## α-alumina, oxygen-site nitrogen, charge +2, spin 1/2, about C1 symmetry, nucleus: Al with 5 O at 1.85 to 1.99 Å and 1 N at 1.96 Å, 1.96 Å from the atom with the most spin
r2SCAN on HSE06 geometries results
quadrupole coupling constant C_Q(²⁷Al): 4.21 MHz
Voronoi spin population of the atom: -0.005 electrons

## wurtzite AlN (space group P63mc), Al on N's site, charge +3, spin 1/2, about C1 symmetry, nucleus: Al with 3 N at 1.79 to 1.94 Å and 1 Al at 2.31 Å, 2.31 Å from the atom with the most spin
DD-PBE0 on HSE06 geometries results
remark: this charge is never the stable one
quadrupole coupling constant C_Q(²⁷Al): -19.1 MHz
Voronoi spin population of the atom: 0.180 electrons